{"compound": "MoLa2O6", "space_group": "I41/acd", "system": "P dopant on an O site (P_O) (4-fold site), 1/24 substitution", "method": "LDA", "remark": "doubtful", "total spin magnetic moment of the cell [Bohr magnetons]": 0.000, "max. atomic spin moment ms [Bohr magnetons]": 0.000}
{"compound": "HfS2Br2", "system": "sheet", "method": "LAK", "valence band maximum below the vacuum level [eV]": 6.4}
{"compound": "RuBaAsF", "space_group": "P4/nmm", "method": "vdW-DF-C09", "calculated band gap [eV]": 0.0}
{"compound": "CuNiSr2P2(11-20) surface", "space_group": "P-6m2", "system": "7.9 Å slab", "method": "r2SCAN", "electronic DOS in a window of about ±0.2 eV centered on the Fermi energy [states/eV per atom]": 0.582}
{"compound": "Zr4MoW3Si4", "space_group": "C2/m", "method": "PET-MAD-S 1.6 (machine-learned potential)", "GH [GPa]": 74.45, "Young's modulus (Voigt–Reuss–Hill average) [GPa]": 195.8, "maximum phonon frequency at Γ (simulation cell) [cm^-1]": 364.7, "ν (Hill average)": 0.315, "polycrystalline P-wave velocity [km/s]": 5.507, "isotropic aggregate VS [km/s]": 2.863}
{"compound": "Pd2Eu5", "space_group": "C2/c", "method": "r2SCAN", "electronic DOS in a window of about ±0.4 eV centered on the Fermi energy [states/eV per atom]": 2.718, "spin polarization P close to the Fermi level [%]": 82.43, "max. atomic spin moment ms [Bohr magnetons]": 6.985}
{"compound": "thallium gallium diselenide (TlGaSe2)", "space_group": "I4/mcm", "system": "(100) slab, 4.0 Å slab", "method": "HSE06", "valence band maximum below the vacuum level [eV]": 6.1}
{"compound": "CaSrGeO4", "space_group": "Cmcm", "method": "vdW-DF3-opt2", "remark": "doubtful: it includes the strain energy of another functional's geometry", "energy relative to the composition-weighted average of Ca2GeO4 and Sr2GeO4 in their I4/mmm forms [meV atom⁻¹]": 13.88}
{"compound": "Sc5S2", "space_group": "C2/c", "system": "(001) surface, 12.4 Å film", "method": "PBEsol", "calculated band gap [eV]": 0.0}
{"compound": "digallium pentatelluride (Ga2Te5)", "space_group": "P-1", "method": "r²SCAN+D3(BJ)", "average volume per atom [Å³ per atom]": 32}
{"compound": "NiPt4Ca2Ge3", "space_group": "P-4m2", "system": "neutral H interstitial (H_i), supercell size: 30 atoms", "method": "HSE06", "electronic DOS in a window of about ±0.4 eV centered on the Fermi energy [states/eV per atom]": 0.414}
{"compound": "Ru2GeSi", "space_group": "Fm-3m", "system": "Co dopant on a Ru site (Co_Ru), 1/16 substitution", "method": "HSE06", "substitutional energy [eV]": 1.9}
{"compound": "haydeeite (MgH6Cu3O6Cl2)", "system": "F dopant on an O site (F_O), 1/18 substitution", "method": "SevenNet-0+D3(BJ) (machine-learned potential)", "substitutional energy [eV]": -0.5}
{"compound": "WUN4", "space_group": "P4/mmm", "method": "r2SCAN", "average volume per atom [Å³ per atom]": 11}
{"compound": "NiSrF6(11-20) surface", "space_group": "R-3m", "system": "3.6 Å slab", "method": "PBEsol", "surface energy [J/m²]": 0.2}
{"compound": "Au3Ag3In2", "space_group": "P3m1", "system": "neutral In vacancy (next to 3 Ag and 6 In), 32-atom cell", "method": "r²SCAN+SOC", "electronic DOS in a window of about ±0.4 eV centered on the Fermi energy [states/eV per atom]": 0.324}
{"compound": "Pd4Pt5(001) surface", "space_group": "Immm", "system": "17.5 Å slab", "method": "PET-MAD-S 1.6 (machine-learned potential)", "surface energy [J/m²]": 1.9}
{"compound": "MgGa2", "space_group": "P63/mmc", "method": "r2SCAN", "electronic DOS in a window of about ±0.2 eV centered on the Fermi energy [states/eV per atom]": 0.228}
{"compound": "cesium hexachloroplumbate(IV) (Cs2PbCl6)", "space_group": "P-3", "method": "r2SCAN", "lattice parameter a [Å]": 7.374, "c-axis lattice parameter [Å]": 6.166}
{"compound": "Ni4Pd(101) surface", "space_group": "I4/mmm", "system": "10.1 Å slab", "method": "HSE06", "calculated band gap [eV]": 0.0}
{"compound": "Ru3HfC", "space_group": "Pm-3m", "system": "Zr dopant on a Hf site (Zr_Hf), 1/8 substitution", "method": "r²SCAN+SOC", "electronic DOS in a window of about ±0.4 eV centered on the Fermi energy [states/eV per atom]": 0.302}
{"compound": "In5TiSc4(110) surface", "space_group": "P4/mmm", "system": "4.4 Å slab", "method": "HSE06", "calculated band gap [eV]": 0.0}
{"compound": "NiY2Ge", "space_group": "P21/m", "method": "PBEsol", "average volume per atom [Å³ per atom]": 21}
{"compound": "CsVS2", "space_group": "C2/c", "system": "(100) surface, 10.2 Å film", "method": "r2SCAN", "remark": "doubtful", "spin polarization P close to the Fermi level [%]": 8.03}